At the r²SCAN level, Cu-site Mg at the symmetric tilt grain boundary with (101) boundary plane and [010] tilt axis in θ-CuAl2 (solute replacing Cu at 1.6 Å from the GB plane, coverage of 1 atom per 0.92 nm²) (remark: not checked against measurements; a lower structure of the clean boundary exists) shows a segregation energy relative to a substitutional site in bulk CuAl2 (negative = favorable segregation) of -0.36 eV.